Computed values

Compound  Symmetry  System  measured  Method  Remark  Calculated bandgap energy [eV]
hexagonal Gd2O3  P-3m1  -  Gd2O3 (bixbyite, Ia-3): band gap 5.3 eV  r²SCAN  -  4.1
C3H6MoN2O6  P21/m  -  -  rVV10  -  2.5
BaBi2Ta2O9  I4/mmm  -  -  r²SCAN  -  2.6
BaCaAl4O8  Pm  -0.75% biaxial strain in the (100) plane  -  HSE12  -  6.6
FePt2Ga  I4/mmm  -  -  OFR2  -  0.0
AgCu2Al5  Cm  -  -  r²SCAN  -  0.0
TiSn2PtTe8  Cm  -  -  HSE06  -  0.0
ZrSe2O6  P-3m1  +3% biaxial strain in the (0001) plane  -  DSH  -  6.5
GeSi4C  Imm2  -  -  r2SCAN+rVV10  -  0.0
simple cubic Si  -  +2.25% biaxial strain in (001), no Poisson relaxation  unstrained Si (Fd-3m): band gap 1.17 eV (0 K)  GFN1-xTB (tight binding)  -  0.0
Bi2Te3  P-3m1  -2% (0001) biaxial strain  unstrained Bi2Te3 (phase not stated): band gap 0.13 eV (single crystal, 298 K, indirect, from absorption edge shape, optical transmission)  HSE06+D3  -  1.2
Ge  Pm-3n  -  -  PBEsol  -  0.0
Ga4AlInN6  Cmmm  -  -  GW (G0W0@r2SCAN)  -  1.4
Li5HF4  R-3m  +4.5% biaxial strain in the (0001) plane, other dimensions held  -  DD-RSH-CAM  doubtful: the k-mesh, or the interpolation on it, may be too coarse  8.9
FeMg6Ge2  P-62m  -  -  r²SCAN  -  0.0
MgMnCoPt  P-42m  +2% biaxial strain in (100), no Poisson relaxation  -  r²SCAN  -  0.0
stannite-type Cu2CdGeTe4  -  +1% [001] uniaxial strain  -  B1WC  -  0.6
ZrSnS4  Imm2  lattice fixed to that of ZrSnSe4  -  HSE06  -  2.1
Mo3S5Se  R3  lattice fixed to that of Sn3S5Se  -  sX-LDA  -  0.9
C6H9N3S2  P21  -  -  r2SCAN+D3(BJ)  -  2.3
Ga2AlN2P  Imm2  +1% (010) biaxial strain  -  LDA (VWN)  doubtful: the gap is so narrow that the bands may be crossed or inverted  0.1
Al5PAs4  R-3m  +1.2% [0001] uniaxial strain  -  HSE06  -  0.0
C28H20N2O2S2  P21/c  at 2 GPa  -  r2SCAN+rVV10  -  1.2
HgGeBi2  I-42d  -1.6% [110] uniaxial strain  -  r²SCAN  -  0.0